formula & system & theory & remark & result \\
\hline
gas-phase abstraction Ti(N(CH3)2)2Cl2 + H → Ti(CH3NCH2)(N(CH3)2)Cl2 + H2 & - & ωB97M-V//ωB97X-D3(BJ) & - & Eckart tunneling factor at the highest transition state (100 °C) 3.3; Eckart tunneling factor at the highest transition state (200 °C) 2.1; Eckart tunneling factor at the highest transition state (300 °C) 1.6; Eckart tunneling factor at the highest transition state (400 °C) 1.4 \\
clean wurtzite ZnO(10-10) slab & ordered monolayer of the amine C18H39N (R-NH2 → RNH2*, R = octadecyl), Γ = 2.98 molecules nm⁻², 1/cell & rev-vdW-DF2 & this kind of calculation missed its lab check; such tilts were far too large & tilt of the tails from the surface normal 59 degrees \\
(01-12) surface of α-AlF3 at its hexacoordinate site & reaction AlI3* → Al vacancy + AlI3(g) at a top Al atom (originally bonded to 6 F), cell area 1.92 nm² & RPBE//r2SCAN+rVV10 & not checked against measurements; a state may be metastable & desorption energy of the etch product 0.48 eV \\
a 4-atom Pd cluster on bare NiAl(110) & lowest flat-lying form & r2SCAN+rVV10 & - & shortest Pd-Pd distance within the cluster 2.77 Å; shortest distance to a surface Al atom 2.41 Å; net Bader charge on the cluster -3.30 e; net Hirshfeld spin moment on the cluster 0.0 μB; adhesion energy against the free cluster frozen in this shape (positive if bound) 12.21 eV \\